First-principles data

| Formula | Space group | Method | Remark | Result | lab value |
|---|---|---|---|---|---|
| lutetium chromite | #62 | HSE06 | - | largest atomic moment 2.41 μB; magnetisation 0.00 T; lead of parallel spins over the best other order -22 meV per magnetic atom | ordered moment = 2.5 μB (orthorhombic perovskite, for Cr, neutron diffraction) |
| Fe8Co2Si | #166 | r2SCAN | - | largest atomic moment 2.84 μB; magnetisation 2.19 T; size of the spin polarisation at Fermi level 33 %; lead of parallel spins over the best other order 49 meV per magnetic atom | - |
| Co2Ir | #164 | r2SCAN | - | largest atomic moment 2.02 μB; magnetisation 0.00 T; size of the spin polarisation at Fermi level 0.00 %; lead of parallel spins over the best other order -11 meV per magnetic atom | - |
| TbThC | #160 | r2SCAN+D4 | 4f moments left out; the magnetic order is undecided | largest atomic moment 0.09 μB; magnetisation 0.13 T; size of the spin polarisation at Fermi level 3 % | - |
| Sr7YCu8O16 | #139 | r2SCAN+U | - | largest atomic moment 0.44 μB; magnetisation 0.00 T; size of the spin polarisation at Fermi level 0.00 % | - |
| NpGe3 | #221 | r2SCAN | - | largest atomic moment 3.36 μB; magnetisation 0.00 T; size of the spin polarisation at Fermi level 0.00 %; lead of parallel spins over the best other order -193 meV per magnetic atom | - |
| Ti3PdZn2 | #123 | r2SCAN+rVV10 | the magnetic order is undecided | largest atomic moment 0.78 μB; magnetisation 0.00 T; size of the spin polarisation at Fermi level 0.00 %; lead of parallel spins over the best other order -4 meV per magnetic atom | - |
| Ba3CaIr2O9 | P-3m1 | r2SCAN | the magnetic order is undecided | largest atomic moment 0.80 μB; magnetisation 0.00 T; size of the spin polarisation at Fermi level 0.00 %; lead of parallel spins over the best other order -1 meV per magnetic atom | - |
| Gd7Sc8RuO16 | #6 | r2SCAN | the magnetic order is undecided | largest atomic moment 6.87 μB; magnetisation 0.00 T; size of the spin polarisation at Fermi level 29 % | - |
| CuZn4Sn3P16O48 | #1 | r2SCAN | the magnetic order is undecided | largest atomic moment 0.74 μB; magnetisation 0.01 T; lead of parallel spins over the best other order 0.0 meV per magnetic atom | - |
| GdOs2Al2B | #123 | r2SCAN | - | largest atomic moment 7.04 μB; magnetisation 0.87 T; size of the spin polarisation at Fermi level 14 %; lead of parallel spins over the best other order 4 meV per magnetic atom | - |
| ZrCoGa | #189 | r2SCAN+rVV10 | the magnetic order is undecided | largest atomic moment 0.95 μB; magnetisation 0.07 T; size of the spin polarisation at Fermi level 7 %; lead of parallel spins over the best other order -26 meV per magnetic atom | - |
| Li12Fe4NbO3(HPO4)3(PO4)4(OH) | #1 | r2SCAN+U | the magnetic order is undecided | largest atomic moment 3.46 μB; magnetisation 0.00 T; lead of parallel spins over the best other order -1 meV per magnetic atom | - |
| MgPa3O8 | #221 | HSE06 | the magnetic order is undecided | largest atomic moment 0.35 μB; magnetisation 0.00 T | - |
| V3AsN | #63 | r2SCAN | - | largest atomic moment 0.94 μB; magnetisation 0.00 T; size of the spin polarisation at Fermi level 0.00 %; lead of parallel spins over the best other order -17 meV per magnetic atom | - |
| Nb2Ni3Ga | #194 | r2SCAN | - | largest atomic moment 0.55 μB; magnetisation 0.38 T; size of the spin polarisation at Fermi level 42 %; lead of parallel spins over the best other order 14 meV per magnetic atom | - |